Within GGA-PBEsol, HfZrW2Ge2 (space group I4mm) is found to have a lowest optical phonon at the zone centre (negative if imaginary) of 100.1 cm⁻¹.
Within HSE12s, monoclinic OS₃Si₂ (space group #5) is found to have a calculated band gap of 4.58 eV.